First-principles data

r²SCAN run on V3C (Pnma) finished: R at λ = 450 nm = 57 %, R at λ = 550 nm = 56 %, R at λ = 633 nm = 58 %, R at λ = 650 nm = 58 %